{"compound": "TaN", "space_group": "P-6m2, #187", "system": "WC-type structure, in uniaxial strain normal to (11-20), lateral lattice held", "method": "RPBE", "tensile stress (true) at 1.2% extension [GPa]": 6.97, "tensile stress (true) at 3% extension [GPa]": 16.5, "tensile stress (true) at 6% extension [GPa]": 30.1, "tensile stress (true) at 9% extension [GPa]": 40.7, "tensile stress (true) at 12% extension [GPa]": 48.9, "tensile stress (true) at 15% extension [GPa]": 54.9}
{"compound": "Si", "space_group": "Fd-3m", "system": "ordered alloy with C on 1 of 16 Si sites, neutral Si15C cell of symmetry F-43m, in tension along [111], other stresses relaxed", "method": "PBEsol", "remark": "the structure may change to another form before the highest stress", "tensile stress (true) at 11.9% extension [GPa]": 14.9, "tensile stress (true) at 12.5% extension [GPa]": 14.7, "tensile stress (true) at 13.8% extension [GPa]": 15.2, "tensile stress (true) at 15% extension [GPa]": 15.8, "tensile stress (true) at 17.5% extension [GPa]": 16.6, "tensile stress (true) at 20% extension [GPa]": 16.5}
{"compound": "InSb", "space_group": "F-43m, #216", "system": "in tension along [110], other stresses relaxed", "method": "PBEsol", "tensile stress (true) at 1% extension [GPa]": 0.55, "tensile stress (true) at 2.5% extension [GPa]": 1.36, "tensile stress (true) at 5% extension [GPa]": 2.54, "tensile stress (true) at 7.5% extension [GPa]": 3.57, "tensile stress (true) at 10% extension [GPa]": 4.44, "tensile stress (true) at 12.5% extension [GPa]": 5.18}
{"compound": "AlN", "space_group": "P63mc, #186", "system": "ordered alloy formed by replacing 1 out of every 8 Al atoms with Ca, wurtzite structure, neutral Al7CaN8 cell of symmetry Cm, in tension along [0001], other stresses relaxed", "method": "PBEsol", "remark": "the cell distorts with no load, and only one orientation of that was followed", "tensile stress (true) at 1% extension [GPa]": 2.63, "tensile stress (true) at 2.5% extension [GPa]": 6.66, "tensile stress (true) at 5% extension [GPa]": 13.4, "tensile stress (true) at 7.5% extension [GPa]": 19.9, "tensile stress (true) at 10% extension [GPa]": 25.5, "tensile stress (true) at 12.5% extension [GPa]": 29.5}
{"compound": "Ta", "space_group": "Im-3m, #229", "system": "in uniaxial strain normal to (110), lateral lattice held", "method": "PBEsol", "tensile stress (true) at 1.2% extension [GPa]": 3.51, "tensile stress (true) at 3% extension [GPa]": 8.30, "tensile stress (true) at 6% extension [GPa]": 15.2}
{"compound": "GaAs", "space_group": "F-43m, #216", "system": "ordered alloy formed by replacing 1 out of every 8 Ga atoms with Y, neutral Ga7YAs8 cell of symmetry F-43m, in tension along [111], other stresses relaxed", "method": "r2SCAN", "tensile stress (true) at 1% extension [GPa]": 0.88, "tensile stress (true) at 2.5% extension [GPa]": 2.24, "tensile stress (true) at 5% extension [GPa]": 4.40, "tensile stress (true) at 7.5% extension [GPa]": 6.32, "tensile stress (true) at 10% extension [GPa]": 7.79, "tensile stress (true) at 12.5% extension [GPa]": 8.37}
{"compound": "ZnO", "space_group": "P63mc, #186", "system": "wurtzite structure, in tension along [0001], other stresses relaxed", "method": "r2SCAN", "tensile stress (true) at 1% extension [GPa]": 1.45, "tensile stress (true) at 2.5% extension [GPa]": 3.93, "tensile stress (true) at 5% extension [GPa]": 8.26, "tensile stress (true) at 7.5% extension [GPa]": 13.0, "tensile stress (true) at 10% extension [GPa]": 18.1, "tensile stress (true) at 12.5% extension [GPa]": 22.8}
{"compound": "InP", "space_group": "F-43m, #216", "system": "ordered alloy formed by replacing 1 out of every 8 In atoms with Sc, neutral In7ScP8 cell of symmetry F-43m, in tension along [111], other stresses relaxed", "method": "r2SCAN", "tensile stress (true) at 1% extension [GPa]": 0.98, "tensile stress (true) at 2.5% extension [GPa]": 2.47, "tensile stress (true) at 5% extension [GPa]": 4.90, "tensile stress (true) at 7.5% extension [GPa]": 7.21, "tensile stress (true) at 10% extension [GPa]": 9.25, "tensile stress (true) at 12.5% extension [GPa]": 10.9}
{"compound": "W", "space_group": "Im-3m", "system": "under a constant hydrostatic pressure of 4 GPa, in tension along [111], other stresses relaxed, stress and strain counted from the hydrostatic state", "method": "PBEsol", "tensile stress (true) at 1% extension [GPa]": 3.84, "tensile stress (true) at 2.5% extension [GPa]": 8.95, "tensile stress (true) at 5% extension [GPa]": 16.5, "tensile stress (true) at 7.5% extension [GPa]": 22.7, "tensile stress (true) at 10% extension [GPa]": 27.1, "tensile stress (true) at 12.5% extension [GPa]": 31.1}
{"compound": "NiAl", "space_group": "Pm-3m, #221", "system": "in uniaxial strain normal to (100), lateral lattice held", "method": "r2SCAN", "remark": "run without spin, though a magnetic state lies lower at the highest stress; past the first instability in r2SCAN", "tensile stress (true) at 21% extension [GPa]": 25.4, "tensile stress (true) at 24% extension [GPa]": 27.1, "tensile stress (true) at 27% extension [GPa]": 28.5, "tensile stress (true) at 30% extension [GPa]": 29.8, "tensile stress (true) at 33% extension [GPa]": 30.7, "tensile stress (true) at 36% extension [GPa]": 31.7}
{"compound": "AlAs", "space_group": "F-43m, #216", "system": "in tension along [111], other stresses relaxed", "method": "r2SCAN", "tensile stress (true) at 1% extension [GPa]": 1.39, "tensile stress (true) at 2.5% extension [GPa]": 3.42, "tensile stress (true) at 5% extension [GPa]": 6.63, "tensile stress (true) at 7.5% extension [GPa]": 9.51, "tensile stress (true) at 10% extension [GPa]": 11.9, "tensile stress (true) at 12.5% extension [GPa]": 13.8}
{"compound": "RuAl", "space_group": "Pm-3m", "system": "in tension along [100], other stresses relaxed", "method": "PBEsol", "tensile stress (true) at 15% extension [GPa]": 23.4, "tensile stress (true) at 16.2% extension [GPa]": 23.0, "tensile stress (true) at 17.5% extension [GPa]": 21.9}